Calculated properties

Pca2_1 Hf0.5Zr0.5O2 (101) slab in vacuum (8 cation layers), polar axis c, Hf and Zr in alternate planes, at -3% biaxial strain, with 1 × (OH⁻ added on the positive face and H⁺ added on the negative face) per 35 Å² cell by r2SCAN+rVV10 (remark: not checked against measurements; the bare film is only metastable) -> ΔE per surface charge pair added by H2O uptake, vs. the bare slab (negative if favorable) -4.002 eV
Pca2_1 HfO2 (001) slab in vacuum (6 cation layers), polar axis c, with 1 H2O taken up on each face per 26 Å² cell, faces named by its polarization as cut by HSE06 on r2SCAN+rVV10 geometries (remark: the same calculation in r2SCAN+rVV10 missed its lab check; the film left that phase as it relaxed, and what it became depends on the search; rough, as the bare film leaves this phase) -> [E(slab + n H2O) − E(bare slab) − n E(H2O)]/n -1.583 eV
Pca2_1 ZrO2 (011) slab in vacuum (8 cation layers), polar axis c, with 3 HCl taken up on each face per 38 Å² cell by PBEsol on r2SCAN+rVV10 geometries (remark: not checked against measurements; includes the effect of the field from its faces' net charge; the bare film is only metastable; it may have no barrier to the lower form; only metastable) -> [E(slab + n HCl) − E(bare slab) − n E(HCl)]/n -1.357 eV